Computed values

compound  system  functional  remark  result
gaseous Te(NiPr2)  name: (diisopropylamido)tellurium  ωB97M-V//ωB97X-D3(BJ)  not checked against measurements  adiabatic electron affinity 1.52 eV
gaseous CuCl(NMe3)  name: chloro(trimethylamine)copper  ωB97M-V//ωB97X-D3(BJ)  not checked against measurements; the ion is at best metastable; a dipole-bound anion wouldn't show in this basis  adiabatic electron affinity (the anion is in loosely held pieces) -0.34 eV
gaseous WOCl4(NCMe)  name: (acetonitrile)tetrachlorooxotungsten  B2GP-PLYP-D3(BJ)//ωB97X-D3(BJ)  not checked against measurements; the ion may have a lower form  adiabatic electron affinity (the anion is in loosely held pieces) 3.18 eV
gaseous PtHMe(cod)  name: (1,5-cyclooctadiene)hydrido(methyl)platinum  PBE0-D3(BJ)//ωB97X-D3(BJ)  not checked against measurements; the ion is at best metastable; a dipole-bound anion wouldn't show in this basis  adiabatic electron affinity -0.06 eV
gaseous CuClBr  name: bromochlorocopper  r²SCAN-D4//ωB97X-D3(BJ)  the double hybrid and the other functionals disagree  adiabatic electron affinity 3.72 eV
gaseous Mo(O)H(iPr-amd)  name: (N,N'-diisopropylacetamidinato)hydridooxomolybdenum  ωB97M-V//ωB97X-D3(BJ)  not checked against measurements; a ground state's spin is unsure  adiabatic electron affinity 0.66 eV
gaseous AlCl2(iPr-amd)  name: dichloro(N,N'-diisopropylacetamidinato)aluminium  PBE0-D3(BJ)//ωB97X-D3(BJ)  not checked against measurements; the ion is at best metastable; a dipole-bound anion wouldn't show in this basis  adiabatic electron affinity 0.00 eV
gaseous Mo(NCMe)  name: (acetonitrile)molybdenum  r²SCAN-D4//ωB97X-D3(BJ)  not checked against measurements; a ground state's spin is unsure; the ion may have a lower form  adiabatic electron affinity 0.67 eV
gaseous IrCp(NCMe)  name: (acetonitrile)(cyclopentadienyl)iridium  B2GP-PLYP-D3(BJ)//ωB97X-D3(BJ)  not checked against measurements; the ion may have a lower form  adiabatic electron affinity 0.55 eV
gaseous HfO  name: hafnium monoxide  B2GP-PLYP-D3(BJ)//ωB97X-D3(BJ)  this method's mean absolute error is over its lab check's limit; includes a large, rough spin-orbit shift  adiabatic electron affinity 0.46 eV
gaseous Nb(O)H(OiPr)  name: hydrido(isopropoxo)oxoniobium  ωB97M-V//ωB97X-D3(BJ)  not checked against measurements; a ground state's spin is unsure  adiabatic electron affinity 1.17 eV
gaseous SeMe(tBu)  name: (tert-butyl)(methyl)selenium  CCSD(T)//ωB97X-D3(BJ)  not checked against measurements; the ion is at best metastable  adiabatic electron affinity (the anion is in loosely held pieces) -0.53 eV; anion vertical detachment energy (the anion is in loosely held pieces) 1.99 eV